[r2SCAN meta-GGA] amorphous InGaZnO4, O atom (bonded to 3 In and 1 Ga; 2.95 Å from the defect) at interstitial H (charge +1; as a hydroxyl; nearest metals Ga at 2.5 Å, In at 2.6 Å, In at 2.8 Å, Zn at 2.8 Å and Ga at 2.8 Å) (remark: not checked against measurements; a learned potential made the glass; without the cell's charged background, about 0.2 eV higher per unit of positive charge; with the core hole its sign may differ): initial-state chemical shift of the O 1s binding energy from its mean in the defect-free film = 0.41 eV, ΔEB(O 1s, initial state) with respect to the same site in the defect-free cell = 0.13 eV